First-principles data

[DFT (PBEsol)] a 4-atom In cluster on Si(100)-(2×1), with one H on each dimer atom, lowest form found, unreacted with the surface (remark: the same calculation in r2SCAN+rVV10 missed its lab check; rests on an intact structure that is metastable against reacting with the surface; the flat form isn't level): −E_form per atom of the adsorbed cluster, relative to isolated adatoms (positive = stable) = 0.30 eV, detachment energy of one atom to an isolated adatom = 0.53 eV, per-atom atomization energy of the supported cluster, to free atoms and the bare surface = 1.75 eV, E_2 + E_2 − E_N (adsorbed clusters, N the total number of atoms) = 0.85 eV
[rev-vdW-DF2] a 3-atom Mo cluster on α-cristobalite SiO2(101) with 2.4 OSiMe3 and 2.4 OH per nm², lowest form found, unreacted with the surface (remark: the same calculation in r2SCAN+rVV10 missed its lab check; an atom lies within the surface; may include a change of the surface itself; rests on an intact structure that is metastable against reacting with the surface; the program warned about an electronic state): −E_form per atom of the adsorbed cluster, relative to isolated adatoms (positive = stable) = 2.36 eV, detachment energy of one atom to an isolated adatom = 2.65 eV
[RPBE] Sn_3 on TiN(111) whose next N layer is fully replaced by NH, lowest-energy isomer identified, without surface reaction (remark: the same calculation in r2SCAN+rVV10 missed its lab check; an idealized termination): −E_form per atom of the adsorbed cluster, relative to isolated adatoms (positive = stable) = 0.10 eV, detachment energy of one atom to an isolated adatom = 0.81 eV, per-atom atomization energy of the supported cluster, to free atoms and the bare surface = 1.81 eV
[rev-vdW-DF2] 6-atom Pt cluster on the hydroxylated α-Al₂O₃(0001) surface (bridging OH density 15.3 nm⁻²), lowest-energy isomer identified, without surface reaction (remark: the same calculation in r2SCAN+rVV10 missed its lab check): −E_form per atom of the adsorbed cluster, relative to isolated adatoms (positive = stable) = 1.84 eV, detachment energy of one atom to an isolated adatom = 2.69 eV, formation energy per metal atom (reference: bulk metal) = 2.03 eV, E_4 + E_2 − E_N (adsorbed clusters, N the total number of atoms) = 3.63 eV, E_3 + E_3 − E_N (adsorbed clusters, N the total number of atoms) = 3.60 eV